Relaxed structures from a DFT study of MoO2Cl2 adsorbed on GaAs(100)-(2×2), ending in As dimers with one H each

They can include metastable forms and reference structures, such as a clean host or a free molecule. Learned potentials proposed many of the starting structures, and made any amorphous part.

A slab (As40Cl2Ga32H8MoO2), relaxed in r2SCAN+rVV10 with the first 36 atoms held:
85
Lattice="11.2952 0 0 0 11.2952 0 0 0 35" pbc="T T F"
H 3.93 3.989 5
H 10.189 4.482 5
H 9.578 9.637 5
H 4.541 10.13 5
As 6.582 0.918 6.049
As 1.889 1.906 6.049
As 0.935 6.565 6.049
As 7.537 7.554 6.049
As 3.645 3.647 6.444
As 10.473 4.824 6.444
As 9.293 9.295 6.444
As 4.826 10.472 6.444
Ga 2.819 0.202 7.573
Ga 5.653 2.621 7.573
Ga 0.199 2.83 7.589
Ga 2.625 5.642 7.589
Ga 8.466 5.85 7.573
Ga 0.005 8.269 7.573
Ga 5.846 8.477 7.589
Ga 8.273 11.289 7.589
As 9.883 1.412 8.899
As 7.059 4.236 8.864
As 4.236 7.059 8.899
As 1.412 9.883 8.864
As 4.236 1.412 9.125
As 9.883 7.059 9.125
As 1.412 4.236 9.158
As 7.059 9.883 9.158
Ga 0 0 10.434
Ga 5.648 0 10.434
Ga 2.824 2.824 10.434
Ga 8.471 2.824 10.434
Ga 0 5.648 10.434
Ga 5.648 5.648 10.434
Ga 2.824 8.471 10.434
Ga 8.471 8.471 10.434
As 7.018 1.465 11.846
As 4.287 4.194 11.841
As 9.834 4.276 11.844
As 1.374 7.106 11.846
As 9.933 9.84 11.837
As 4.185 9.924 11.843
As 1.452 1.364 11.857
As 7.101 7.008 11.856
Ga 8.496 0.014 13.105
Ga 11.275 2.822 13.128
Ga 2.839 5.646 13.115
Ga 5.628 8.466 13.119
Ga 5.655 2.848 13.395
Ga 8.47 5.625 13.404
Ga 0.003 8.487 13.385
Ga 2.821 11.27 13.403
As 7.057 9.903 14.432
As 9.879 1.411 14.487
As 1.406 4.245 14.458
As 4.223 7.061 14.482
As 4.241 1.421 14.861
As 7.077 4.215 14.911
As 9.907 7.045 14.862
As 1.4 9.872 14.892
Ga 8.34 8.577 16.015
Ga 11.274 0.232 16.093
Ga 8.519 2.571 16.14
Ga 2.586 2.849 16.067
Ga 0.231 5.596 16.122
Ga 5.546 5.783 16.069
Ga 2.815 8.217 16.103
Ga 5.891 11.284 16.071
As 4.758 9.35 17.193
As 10.51 3.602 17.263
As 3.61 4.812 17.266
As 9.299 10.493 17.255
As 6.529 7.631 17.361
As 0.96 1.873 17.622
As 7.535 0.904 17.66
As 1.887 6.562 17.668
H 10.222 3.905 18.709
H 3.983 4.494 18.692
Cl 8.983 6.42 18.683
H 4.559 9.598 18.667
H 9.591 10.087 18.678
Mo 7.142 7.329 19.965
O 5.653 6.544 20.128
O 6.915 8.998 20.108
Cl 8.338 6.728 21.822

A slab (As40Cl2Ga32H8MoO2), relaxed in r2SCAN+rVV10 with the first 36 atoms held:
85
Lattice="11.2952 0 0 0 11.2952 0 0 0 35" pbc="T T F"
H 3.93 3.989 5
H 10.189 4.482 5
H 9.578 9.637 5
H 4.541 10.13 5
As 6.582 0.918 6.049
As 1.889 1.906 6.049
As 0.935 6.565 6.049
As 7.537 7.554 6.049
As 3.645 3.647 6.444
As 10.473 4.824 6.444
As 9.293 9.295 6.444
As 4.826 10.472 6.444
Ga 2.819 0.202 7.573
Ga 5.653 2.621 7.573
Ga 0.199 2.83 7.589
Ga 2.625 5.642 7.589
Ga 8.466 5.85 7.573
Ga 0.005 8.269 7.573
Ga 5.846 8.477 7.589
Ga 8.273 11.289 7.589
As 9.883 1.412 8.899
As 7.059 4.236 8.864
As 4.236 7.059 8.899
As 1.412 9.883 8.864
As 4.236 1.412 9.125
As 9.883 7.059 9.125
As 1.412 4.236 9.158
As 7.059 9.883 9.158
Ga 0 0 10.434
Ga 5.648 0 10.434
Ga 2.824 2.824 10.434
Ga 8.471 2.824 10.434
Ga 0 5.648 10.434
Ga 5.648 5.648 10.434
Ga 2.824 8.471 10.434
Ga 8.471 8.471 10.434
As 7.018 1.463 11.841
As 4.285 4.193 11.844
As 9.835 4.274 11.84
As 1.375 7.108 11.846
As 9.938 9.841 11.843
As 4.18 9.928 11.842
As 1.452 1.363 11.86
As 7.099 7.011 11.854
Ga 8.502 0.023 13.104
Ga 11.274 2.821 13.129
Ga 2.837 5.649 13.118
Ga 5.623 8.469 13.113
Ga 5.649 2.833 13.391
Ga 8.469 5.621 13.392
Ga 0.02 8.496 13.396
Ga 2.819 11.268 13.412
As 7.049 9.915 14.416
As 9.878 1.417 14.496
As 1.401 4.247 14.458
As 4.228 7.062 14.482
As 9.907 7.047 14.845
As 4.236 1.409 14.88
As 7.074 4.202 14.883
As 1.418 9.878 14.926
Ga 5.547 5.749 16.047
Ga 8.326 8.572 15.976
Ga 11.261 0.239 16.113
Ga 8.508 2.588 16.14
Ga 2.567 2.846 16.072
Ga 0.226 5.614 16.112
Ga 2.855 8.213 16.13
Ga 5.909 11.279 16.086
As 3.602 4.805 17.25
As 9.283 10.481 17.244
As 10.48 3.646 17.26
As 6.589 7.529 17.343
As 4.854 9.297 17.255
As 0.926 1.906 17.64
As 7.547 0.916 17.663
As 1.886 6.558 17.666
O 9.42 7.282 18.602
H 10.172 3.976 18.7
H 3.979 4.479 18.672
H 4.654 9.541 18.732
H 9.566 10.066 18.665
Cl 7.091 4.74 18.895
Mo 8.101 6.797 19.555
O 7.4 8.147 20.287
Cl 9.048 5.659 21.301

A slab (As40Cl2Ga32H8MoO2), relaxed in r2SCAN+rVV10 with the first 36 atoms held:
85
Lattice="11.2952 0 0 0 11.2952 0 0 0 35" pbc="T T F"
H 3.93 3.989 5
H 10.189 4.482 5
H 9.578 9.637 5
H 4.541 10.13 5
As 6.582 0.918 6.049
As 1.889 1.906 6.049
As 0.935 6.565 6.049
As 7.537 7.554 6.049
As 3.645 3.647 6.444
As 10.473 4.824 6.444
As 9.293 9.295 6.444
As 4.826 10.472 6.444
Ga 2.819 0.202 7.573
Ga 5.653 2.621 7.573
Ga 0.199 2.83 7.589
Ga 2.625 5.642 7.589
Ga 8.466 5.85 7.573
Ga 0.005 8.269 7.573
Ga 5.846 8.477 7.589
Ga 8.273 11.289 7.589
As 9.883 1.412 8.899
As 7.059 4.236 8.864
As 4.236 7.059 8.899
As 1.412 9.883 8.864
As 4.236 1.412 9.125
As 9.883 7.059 9.125
As 1.412 4.236 9.158
As 7.059 9.883 9.158
Ga 0 0 10.434
Ga 5.648 0 10.434
Ga 2.824 2.824 10.434
Ga 8.471 2.824 10.434
Ga 0 5.648 10.434
Ga 5.648 5.648 10.434
Ga 2.824 8.471 10.434
Ga 8.471 8.471 10.434
As 7.019 1.464 11.843
As 4.286 4.193 11.842
As 9.835 4.275 11.841
As 1.37 7.109 11.844
As 9.935 9.841 11.842
As 4.183 9.927 11.841
As 1.452 1.363 11.859
As 7.102 7.008 11.857
Ga 8.499 0.019 13.108
Ga 11.272 2.819 13.128
Ga 2.831 5.646 13.11
Ga 5.625 8.467 13.113
Ga 5.655 2.842 13.394
Ga 8.472 5.619 13.401
Ga 0.014 8.494 13.395
Ga 2.822 11.268 13.408
As 7.053 9.906 14.426
As 9.876 1.418 14.496
As 1.405 4.24 14.454
As 4.213 7.066 14.47
As 4.242 1.413 14.869
As 7.076 4.21 14.899
As 9.914 7.041 14.86
As 1.411 9.878 14.913
Ga 5.555 5.792 16.032
Ga 8.339 8.576 15.992
Ga 11.273 0.245 16.104
Ga 8.517 2.59 16.149
Ga 2.583 2.848 16.068
Ga 0.243 5.598 16.116
Ga 2.837 8.215 16.119
Ga 5.902 11.28 16.082
As 3.627 4.805 17.244
As 4.806 9.323 17.233
As 9.301 10.487 17.249
As 10.495 3.633 17.271
As 6.556 7.59 17.345
As 0.948 1.899 17.633
As 7.546 0.907 17.662
As 1.905 6.551 17.668
O 8.094 5.469 18.386
H 10.203 3.95 18.713
H 3.998 4.472 18.667
H 4.594 9.556 18.709
H 9.586 10.067 18.668
Mo 7.515 6.488 19.635
O 8.555 7.803 19.816
Cl 5.267 6.788 20.257
Cl 7.834 5.183 21.49
